## amorphous multicomponent oxide with In, Ga and Zn cations in a mole ratio of 1:3:6, Ga atom (with a share of the trapped electrons; neighbours O at 1.79, 1.85, 1.87 and 1.93 Å; nearest metal In at 3.05 Å; 2.28 Å from the defect) at an O vacancy (charge 0; the missing O was bonded to 2 In, 1 Ga and 1 Zn; nearest metals Zn at 1.8 Å, In at 1.8 Å, Ga at 2.3 Å, In at 2.6 Å and Zn at 3.3 Å)
r2SCAN results
remark: a learned potential made the glass; it may ionize in a larger cell
change in atomic-sphere s occupancy Δns (same atom, with the defect minus without): 0.05

## AbBcA BaCcB structure of bilayer α-In2Se3 with octahedral sides in and tetrahedral sides out, 2 GPa out-of-plane compression, bottom-to-top site notation, anions capitalized
r²SCAN+rVV10 results
remark: not checked against measurements; a layer's own planes slip at some shifts, so it may keep its form only by symmetry
VBM relative to the vacuum level above (at 0.42 of the way from Γ to K): -5.126 eV
layer 1 contribution to the VBM (layers counted from the bottom): 51 %
layer 2 contribution to the VBM (layers counted from the bottom): 49 %
Γ-valley conduction band edge Ec relative to the vacuum level on the upper side: -4.252 eV
contribution of layer 1 from the bottom to the conduction band minimum: 48 %
contribution of layer 2 from the bottom to the conduction band minimum: 52 %

## aqueous cleavage of the Si-F bond of Si(OSiH3)3-F (a cluster model of fluorinated SiO2) by water (helped by NH4⁺), associative pathway, 3 additional explicit waters, etchant concentration 1 mol/L
PBE0-D3(BJ)/SMD//B3LYP-D4 results
remark: this method missed its lab check
Gibbs free energy barrier at 25 °C (largest rise from the reactants or any preceding minimum): 83.7 kJ/mol
log10 of the reaction rate per bond in 1/s from the Eyring equation at 25 °C with 1 M etchant: -1.9

## bare W(110), reaction Si(OH)(OtBu)3 → Si(OH)(OtBu)2* + OtBu* (Si(OH)(OtBu)3 = tris(tert-butoxy)(hydroxy)silane), 1.13 nm² cell
RPBE//r²SCAN+rVV10 results
remark: not checked against measurements
reaction energy to the adsorbed products relative to the separated reactants (annealed surface): 0.24 eV

## interstitial H near the interface of SiO2 on Si0.75Ge0.25(110) strained to Si, 5.2 Å into the amorphous SiO2 from interface 2, bonded to 1 O at charge +1, bonded to 1 Si at charge -1
HSE06 results
remark: one site in one model; one charge is only metastable; this method missed its lab check
thermodynamic charge-state transition energy (+1/-1) measured from the valence band top of amorphous SiO2: 4.80 eV
energy from the +1/-1 transition level up to the amorphous SiO2 CBM: 2.67 eV

## dipolar dissociation (DD) channel e⁻ + Ge(NH2)4 → [NH2]⁻ + [Ge(NH2)3]⁺ + e⁻ (gas phase)
CCSD(T)//ωB97X-D3(BJ) results
remark: not checked against measurements
thermochemical threshold at 0 K: 9.15 eV

## Cl interstitial in amorphous In-Ga-Zn-O (In:Ga:Zn = 3:2:1), charge -1, as a chloride ion, with Cl bonded to In at 2.59 Å, In at 2.86 Å
r2SCAN results
remark: a learned potential made the glass
highest harmonic vibrational frequency of the defect atoms (host fixed): 246 cm-1
Bader partial charge on that chlorine: -0.68 e

## rutile-type TiO2 with 2 substitutional Y on the Ti sublattice and 1 vacancy on the O sublattice per 8-formula-unit cell, lowest-energy config. found, (110) film strained to match IrO2, s.g. Cm
PBEsol results
remark: not checked against measurements; the rutile cell is partly reconstructed; for one orientation of the dopants
strain energy relative to the unstrained cell: 69.7 meV per formula unit
mean biaxial stress (negative if compressive): -1.7 GPa
in-plane strain εa imposed through the basal lattice constant (tensile > 0): -5.80 %
film in-plane strain set through cell parameter c (positive in tension): 1.10 %

## amorphous InGaZnO4 (cooled at 270 K/ps), O atom (bonded to 2 In and 1 Ga; 3.37 Å from the defect) at interstitial H (charge -1; as a hydroxyl; nearest metals Ga at 2.3 Å, Ga at 2.6 Å, In at 2.9 Å, Ga at 2.9 Å and Zn at 3.0 Å)
r2SCAN results
remark: not checked against measurements; a learned potential made the glass; metals trap two of the electrons, and in HSE06 such forms are almost never as stable as charge +1; includes a lasting rearrangement of the glass; without the cell's charged background, about 0.2 eV higher per unit of positive charge; with the core hole its sign may differ
O 1s XPS binding energy shift (initial-state approximation) referenced to the mean of all O sites in the defect-free film: 0.25 eV
O 1s binding energy shift in the initial-state approximation, relative to the same atom without the defect: -0.01 eV

## N occupying the oxygen site in amorphous 10:1:1 In-Ga-Zn oxide, at the oxygen site whose three bonds to indium measured 2.01, 2.12 and 2.14 Å before defect formation
r2SCAN results
remark: a learned potential made the glass; not checked against measurements, and a related check on crystals missed; the RPA puts such levels lower in energy; one site in one model
(+/-) level's depth below the conduction band minimum: 0.25 eV

## GaCl(OH)⁺ formation from gaseous GaCl2(OH)⁺ by neutral loss of Cl
ωB97M-V//ωB97X-D3(BJ) results
remark: not checked against measurements
0 K dissociation energy: 0.96 eV

## surface reaction CH3NC(CH3)NC* + O* ⟶ CH2NC(CH3)NC* + OH* on the Rh(111) slab
rev-vdW-DF2 results
remark: this method missed its lab check
activation energy relative to the separately adsorbed reactants: 1.30 eV